Simulation summary

[OFR2] MgPdRhZn (F-43m, No. 216): density of states within about 0.2 eV of the Fermi level = 0.308 states/eV per atom, mean Fermi velocity = 6.625 10⁵ m/s
[DFT-LDA] TiZr (Pmma, No. 51) (remark: doubtful): mean Fermi velocity = 2.466 10⁵ m/s
[GGA-PBEsol] CaO3Ti (Imma, No. 74) (remark: without LO-TO splitting): top optical phonon = 816 cm-1
[r2SCAN meta-GGA] Cu2Pt (Cmcm): volume = 12.9 Å³/atom
[WC] CaGeO8P2 (C2/m, No. 12) (remark: doubtful: it includes the strain energy of another functional's geometry): energy of formation = -2.33 eV/atom
[PET-OMAD-S (machine-learned potential)] MgCu2Sn (P4/mmm): lowest optical phonon at the zone centre (negative if imaginary) = 59.37 cm⁻¹
[r2SCAN meta-GGA] Be5Zn (F-43m, No. 216): electron-phonon coupling constant λ = 0.284, electrons' mean free path at 300 K = 19.36 nm
[GGA-PBEsol] CaF2 (P42/mnm, No. 136): density = 2.744 g/cm³, mean distance to the nearest neighbour = 2.244 Å, lattice constant a = 5.159 Å, lattice constant c = 3.550 Å, mean distance from the Ca site to its 6 nearest neighbours = 2.257 Å; vs measured: CaF2 (CaF2 type, Fm-3m): density = 3.18 g/cm³
[HSE06+BSE] CaWO4 (I41/a): binding energy of the lowest direct exciton = 1.674 eV, energy of the lowest bright exciton = 4.352 eV, refractive index at 589 nm with excitons = 2.003; vs measured: refractive index = 1.918 (scheelite, at 589 nm)
[HSE12] montroydite (HgO), +3.38% shear strain between [100] and [001]: calculated smallest direct gap = 3.454 eV
[PET-MAD-S 1.6 (machine-learned potential)] RbLiZrF6 (P312): bulk modulus = 28 GPa
[GGA-PBEsol] AlCuIrPd (F-43m, No. 216), -0.5% uniaxial strain along [110] (remark: without LO-TO splitting): top optical phonon = 303 cm-1
[PET-OMat-S (machine-learned potential)] F6FeW (Fm-3m, No. 225): lowest optical phonon at the zone centre (negative if imaginary) = -30.47 cm⁻¹
[r2SCAN meta-GGA] O6SnSr2Zr (C2/m, No. 12): density = 5.877 g/cm³, mean distance to the nearest neighbour = 2.153 Å, lattice constant a = 9.970 Å, lattice constant b = 5.773 Å, lattice constant c = 5.799 Å, β of the conventional cell = 125.4 °
[PET-MAD-S 1.6 (machine-learned potential)] AlRu3Sc2 (Cmmm, No. 65): energy of formation = -0.61 eV/atom
[HSE06 hybrid DFT] Mo2NiPdTi8 (I4/mmm, No. 139): calculated band gap = 0.00 eV